Calculated properties

r²SCAN run on Mg3La2LuN3O3 (C2/m, monoclinic) finished: formation energy = -2.1 eV per atom
LDA run on WMo2Se4Te2 (P-6m2, hexagonal) finished: formation energy = -0.4 eV per atom
PET-MAD-S 1.6 (machine-learned potential) run on In3GaPSb3 (Pm, monoclinic) finished: formation energy = -0.2 eV per atom
TM run on CuZrPO5 (C2/c, monoclinic) (remark: doubtful: it includes the strain energy of another functional's geometry) finished: formation energy = -2.3 eV per atom
LDA run on argyrodite Li6PO5Cl finished: formation energy = -2.5 eV per atom
rev-vdW-DF2 run on KNaMgCdBi2 (Pmm2) (remark: doubtful: it includes the strain energy of another functional's geometry) finished: formation energy = -0.4 eV per atom
HSE run on Ti5Te4 (I4/m, tetragonal) (remark: doubtful: it includes the strain energy of another functional's geometry) finished: formation energy = -0.8 eV per atom
MACE-MPA-0 (machine-learned potential) run on Li2NiBr5 (Cm, monoclinic) finished: formation energy = -1.0 eV per atom
vdW-DF-C09 run on Lu4NO3 (Pm-3m) finished: formation energy = -2.9 eV per atom
LAK run on Ni5Au2Sb (I4/mmm, tetragonal) (remark: doubtful: it includes the strain energy of another functional's geometry) finished: formation energy = 0.1 eV per atom
r2SCAN+D4 run on Cs2BaF4 (I4/mmm) finished: formation energy = -3.4 eV per atom
RPA@r2SCAN run on WMo2Se6 (P-6m2, hexagonal) finished: formation energy = -0.7 eV per atom
HSE run on SrTeWO6 (P3) finished: formation energy = -2.1 eV per atom
HSE run on NiRhAl2 (Fm-3m, cubic) finished: formation energy = -1.0 eV per atom
RPA@r2SCAN run on W2Si3Ge (Amm2, orthorhombic) finished: formation energy = 0.1 eV per atom
GGA-PBEsol run on Li2Al2SeS3 (P1), P1 order with 58% unlike pairs (remark: doubtful: it relaxed to a cell whose proportions differ from the given one's by over 8%) finished: formation energy = -1.1 eV per atom
r²SCAN run on Zr2SnSiO8 (Imm2, orthorhombic) finished: formation energy = -2.9 eV per atom
HSE run on CsAuTeSe2 (C2/c) (remark: doubtful: it includes the strain energy of another functional's geometry) finished: formation energy = -0.5 eV per atom
PET-OMat-S (machine-learned potential) run on Pt4GeTe5 (R-3m, rhombohedral) finished: formation energy = -0.2 eV per atom
RPA@r2SCAN run on Ti7Sb (I4/mmm) finished: formation energy = -0.2 eV per atom
r²SCAN run on ScPtCu2 (P4/mmm, tetragonal) finished: formation energy = -0.5 eV per atom
SevenNet-0+D3(BJ) (machine-learned potential) run on BiAs7O12 (P1, triclinic) finished: formation energy = -1.2 eV per atom
LDA run on Sn3SSe3Te2 (P3m1, trigonal) (remark: doubtful: it includes the strain energy of another functional's geometry) finished: formation energy = -0.2 eV per atom
r2SCAN+SOC run on V3WTi2C6 (P-3m1, trigonal) finished: formation energy = -0.6 eV per atom
SevenNet-0+D3(BJ) (machine-learned potential) run on C6H4BClF3AsO2 (C2/c) finished: formation energy = -0.7 eV per atom
vdW-DF3-opt2 run on In2Al2SeS3 (C2/m) (remark: doubtful: it includes the strain energy of another functional's geometry) finished: formation energy = -0.8 eV per atom
r²SCAN run on TiNb2CrN4 (R3m) (remark: doubtful: it includes the strain energy of another functional's geometry) finished: formation energy = -1.2 eV per atom
r2SCAN+SOC run on W2AlC (P6_3/mmc, hexagonal) finished: formation energy = 0.0 eV per atom
r²SCAN run on Ru3Ge (P6_3/mmc, hexagonal) finished: formation energy = 0.1 eV per atom
SevenNet-l3i5 (machine-learned potential) run on PdPt3Ga8 (Pm-3m, cubic) finished: formation energy = -0.5 eV per atom
GGA-PBEsol run on HfZrIr2Co2In2 (P-4m2, tetragonal) finished: formation energy = -0.5 eV per atom
MS2 run on Li2CdSiS2Se2 (Cc) (remark: doubtful: it includes the strain energy of another functional's geometry) finished: formation energy = -1.0 eV per atom